According to PBEsol+SOC, Sc3SiSnZn4 (#174) has a theoretical energy gap of 0.00 eV. According to DFT-HSE06, a (010) slab of Mo3V3W2 (#71) (t_film = 6.5 Å) has a theoretical energy gap of 0.00 eV. According to HSE03, a (100) slab of CaCl2Cs2I2 (#139) (t_film = 5.4 Å) has a theoretical energy gap of 4.76 eV. According to HSE06+D3, Au2BaF12 (#115) has a theoretical energy gap of 4.12 eV. According to WC, a (100) slab of BeNaP (#129) (t_film = 5.6 Å) has a theoretical energy gap of 0.75 eV. At the DD-r2SCANH level, SrAs2SeS3 (P1) shows a theoretical energy gap of 2.34 eV. According to DFT-r2SCAN, a (100) slab of AlCaCu (#62) (t_film = 10.5 Å) has a theoretical energy gap of 0.00 eV. According to DFT-HSE06, Ca2SnTe3 (#164) has a theoretical energy gap of 1.77 eV.